| Formula | Method | Remark | log10 k_∞ (s⁻¹), upper bound, 200 °C | log10 k_∞ (s⁻¹), upper bound, 300 °C | log10 k_∞ (s⁻¹), upper bound, 400 °C |
|---|---|---|---|---|---|
| gas-phase reaction Ru(EtCp)Me(CO)2 → RuMe(CO)2 + EtCp | a collision-limit estimate on ωB97M(2)//PBE0-D3(BJ) | not checked against measurements; far from the other functionals | -29.8 | -20.8 | -14.5 |
| gas-phase reaction YI2 → YI + I | a collision-limit estimate on ωB97M(2)//PBE0-D3(BJ) | not checked against measurements | -23.5 | -16.8 | -12.1 |
| gas-phase reaction SeCl(OEt) → SeCl + OEt | a collision-limit estimate on PBE0-D3(BJ) | not checked against measurements | -5.4 | -1.2 | 1.7 |
| gas-phase reaction BCl2(OH) → BCl(OH) + Cl | a collision-limit estimate on CCSD(T)//PBE0-D3(BJ) | not checked against measurements | -37.6 | -28.1 | -21.4 |